At the PBE level, Co2Cu2AlGaAs2 (Pm) shows a density of states within about 0.2 eV of the Fermi level of 0.414 states/eV per atom.

At the rVV10 level, ordered W0.4Mo0.6 (Fmmm) shows a density of states within about 0.2 eV of the Fermi level of 0.550 states/eV per atom.